At the HSE06-D3(BJ)//r²SCAN+rVV10 level, the reaction [C6H4N3]* + Hf(NMe2)4 → NMe2* + [C6H4N3]Hf(NMe2)3 (Hf(NMe2)4 = tetrakis(dimethylamido)hafnium) at a full inhibitor layer of benzotriazole (bound by benzotriazole + OH* → C6H4N3* + H2O; 2.1 per nm²) on amorphous SiO₂ surface bearing 4.1 OH groups per nm² (surface cell area 1.45 nm²) (remark: not checked against measurements; an unconfirmed saddle; one patch of a glass that a learned potential made; the slab has a lower form) shows a ΔE‡ relative to the separated reactants of 0.05 eV and an activation barrier from the adsorbed state of 1.00 eV.